Calculations on YIrGe (space group P-62m, hexagonal) with r2SCAN yield a mean Bader basin volume (Y) of 14.1 Å³, a mean Bader basin volume (Ir) of 22.6 Å³ and a mean Bader basin volume (Ge) of 18.4 Å³.
With r2SCAN, we obtain for DyCuSn (space group P6₃mc, hexagonal) a mean Bader basin volume (Dy) of 17.4 Å³, a mean Bader basin volume (Cu) of 18.1 Å³ and a mean Bader basin volume (Sn) of 28.4 Å³.
With r2SCAN, we obtain for Ti₃Ni₄Sb₄ (space group I-42m, tetragonal) a mean Bader basin volume (Ti) of 10.7 Å³, a mean Bader basin volume (Ni) of 15.9 Å³ and a mean Bader basin volume (Sb) of 26.2 Å³.
With r²SCAN+U, we obtain for La₃PuO₆ (space group R-3, rhombohedral) a mean Bader basin volume (La) of 20.2 Å³, a mean Bader basin volume (Pu) of 18.9 Å³ and a mean Bader basin volume (O) of 16.9 Å³.